{"formula": "transition state of the gas-phase oxidative addition Ir(EtCp)(CO) + HCl → IrH(EtCp)Cl(CO)", "case": "via the spin-triplet route", "xc": "ωB97X-D3(BJ)", "breaking chlorine–hydrogen bond distance [Å]": 1.95, "MBO of the breaking Cl–H bond": 0.21, "bond-forming Ir···Cl distance [Å]": 2.89, "MBO of the forming Ir–Cl bond": 0.37, "bond-forming Ir···H distance [Å]": 1.63, "MBO of the forming Ir–H bond": 0.72}
{"formula": "gas-phase oxidative addition MoHCp(CO)2 + HCl → MoH2CpCl(CO)2", "xc": "ωB97X-D3(BJ)", "interatomic distance of the former Cl–H bond in the product [Å]": 2.66, "Mayer bond index for the cleaved Cl-H bond in the product": 0.00, "new Mo–Cl bond length in the product [Å]": 2.45, "MBO of the newly formed Mo–Cl bond in the product": 0.88, "new Mo–H bond length in the product [Å]": 1.70, "MBO of the newly formed Mo–H bond in the product": 0.74}